Computed values

cubic Al1 Mo3 (211) in #223, outer planes as cut: Mo2/Al2Mo2/Mo2/Mo2 at depths of 0.0/0.5/1.0/2.0 Å by r2SCAN+rVV10//rev-vdW-DF2 (remark: not checked against measurements) -> surface energy γ 3.39 J/m²
Sn-substituted Σ5 (310)[001] STGB (Al site) of CsCl-type NiAl, GB solute coverage = 1.29 atoms nm⁻² by LAK + Landauer transport (remark: the same calculation in r2SCAN missed its lab check on pure metals' clean boundaries; may not be converged) -> Δγ$_{GB}$ (specific resistance change from the clean GB) 0.044 fΩ m², resistance–area product (RA) 0.639 fΩ m², mean reflection coefficient for electrons 38.9 %, Landauer conductance per unit cross-sectional area 0.6093 ×10¹⁵ S/m²
SiO$_{2}$/4H-SiC stack with (0001) and (000-1) interfaces, C atom (bonded to 1 C at 1.73 Å and 4 Si at 1.88 to 1.92 Å; 2.7 Å from the defect's centre; 1.4 Å into the 4H-SiC from the interface at the Si face (0001) of 4H-SiC) at interstitial H (charge +1; 0.6 Å into the amorphous SiO2 from the interface at the Si face (0001) of 4H-SiC) in a stack by r2SCAN ΔSCF on HSE06 geometries (remark: atoms' shifts narrowly missed their lab check; one small model of the interface) -> C 1s core-level shift relative to the same atom in the defect-free structure 2.85 eV
Re(0001) with 1.0 F per nm² on its terrace, etch step *ReF2 + *F → ReF3(g) (the Re is an adatom, and takes F from the terrace), 1.05 nm² cell by r2SCAN+rVV10 -> Bader charge of the reacting F at the TS -0.67 e
c-silicon, selenium-vacancy complex, charge +1, spin 1/2, about Cs symmetry, nucleus: Si with 3 Si at 2.34 Å, with the most spin by DD-PBE0 on HSE06 geometries -> Voronoi spin population of the atom 0.485 electrons
amorphous SiO$_{2}$ film surface with an areal OH density of 4.1/nm², reaction O-H* + Mo(NtBu)2(NMe2)2 → O-Mo(NtBu)2(NMe2)* + HNMe2 (Mo(NtBu)2(NMe2)2 = bis(tert-butylimido)bis(dimethylamido)molybdenum) at a full inhibitor layer of trimethoxy(propyl)silane (bound by Si(nPr)(OMe)3 + H* → SiC5H13O2* + CH4O; 2.8 per nm²), cell footprint 1.45 nm² by HSE06-D3(BJ)//r2SCAN+rVV10 (remark: not checked against measurements; from a constrained structure, not a true saddle; one patch of a glass that a learned potential made; the slab has a lower form) -> apparent barrier (transition state vs. separated reactants) 4.66 eV, activation barrier from the adsorbed state 5.46 eV
orthorhombic Ge1 Ir1 Lu1 in #62, geometry optimized at the r²SCAN level, axis convention b < a < c by DFT (r2SCAN) -> Fermi velocity averaged over the Fermi surface 4.13 ×10⁵ m/s
aqueous conversion of [Fe(NH3)2(OH)(H2O)3]²⁺ (octahedral, sextet) to [Fe(NH3)2(OH)(H2O)2]²⁺ (trigonal bipyramidal, sextet), balancing H2O in the liquid state by ωB97M-V/SMD//B3LYP-D4 with no outer waters (remark: not checked against measurements) -> ΔG°(25 °C) 24.9 kJ mol⁻¹